compound & symmetry & theory & result \\
\hline
H$_2$NNa & C2/c & hybrid DFT (HSE06) & calculated min. direct gap 3.89 eV \\
B$_3$H$_4$N$_3$Si & Pmn2$_1$ & hybrid DFT (HSE06) & calculated min. direct gap 5.72 eV \\
O$_4$Rb$_2$TiZn & Cmc2$_1$ & hybrid DFT (HSE06) & calculated min. direct gap 4.96 eV \\
K$_2$Li$_2$Se$_4$Si & Ibam & hybrid DFT (HSE06) & calculated min. direct gap 3.61 eV \\
RbCdVSe4 & I-4 & hybrid DFT (HSE06) & calculated min. direct gap 2.05 eV \\
KLuO$_2$ & R$\bar{3}$m & hybrid DFT (HSE06) & calculated min. direct gap 5.38 eV; ρ 6.65 g/cc; energy relative to the most stable decomposition products -158 meV atom⁻¹ \\
BaBeF$_4$ & I4$_1$/amd & hybrid DFT (HSE06) & calculated min. direct gap 9.60 eV \\
BrINb$_2$O$_4$ & Pm & rev-vdW-DF2 & calculated min. direct gap 1.00 eV \\
KMn4As3 & P4/mmm & hybrid DFT (HSE06) & calculated min. direct gap 1.18 eV \\
ClFSr & Pnma & hybrid DFT (HSE06) & calculated min. direct gap 7.62 eV \\
KN$_3$ & R$\bar{3}$m & hybrid DFT (HSE06) & calculated min. direct gap 6.07 eV \\
MgNb$_2$O$_4$ & Pm & hybrid DFT (HSE06) & calculated min. direct gap 2.34 eV \\